Simulation summary

When Bi2In2S in R-3m is calculated with SevenNet-l3i5 (machine-learned potential) (remark: doubtful: it relaxed to a cell whose proportions differ from the given one's by over 8%), the volume is 29.1 Å³/atom. When GaAlAsSb in P3m1 is calculated with r2SCAN, the volume is 25.8 Å³/atom. When YPt2Zn in P4/mmm is calculated with HISS (remark: without LO-TO splitting), the highest zone-center phonon is 213 cm-1. When half-Heusler HfRhAs is calculated with r2SCAN, the volume is 18.4 Å³/atom.